First-principles data

When an H atom (neighbours Ga at 1.58 Å (which has 3 O); nearest O at 2.58 and 2.62 Å) at an O vacancy holding one H (charge -1; as H on metal; the missing O was bonded to 1 Ga and 3 Zn; nearest metals Zn at 1.7 Å, Ga at 1.9 Å, Zn at 1.9 Å, Zn at 2.0 Å and Zn at 3.5 Å) in Ga-Zn-O in the amorphous phase (Ga:Zn at. ratio 1:2) is calculated with DFT-r2SCAN (remark: such values missed their lab check, which had only other elements; a learned potential made the glass; it may ionize in a larger cell; metals trap two of the electrons, and in HSE06 such forms are almost never as stable as charge +1), the C_Q(²H) is 0.066 MHz and the electric field gradient asymmetry parameter is 0.05. When an H atom (neighbours Ga at 1.63 Å (which has 3 O), In at 1.95 Å (4 O); nearest O at 2.55 and 2.70 Å; H at 2.15 Å) at an O vacancy holding two H (charge 0; as two H on metals; the missing O was bonded to 2 In and 2 Ga; nearest metals Ga at 2.0 Å, Ga at 2.0 Å, In at 2.6 Å, In at 2.6 Å and Ga at 3.5 Å) in In-Ga-O in the amorphous phase (In:Ga at. ratio 2:1) is calculated with HSE06 on r2SCAN geometries (remark: such values missed their lab check, which had only other elements; a learned potential made the glass), the C_Q(²H) is 0.074 MHz and the electric field gradient asymmetry parameter is 0.28.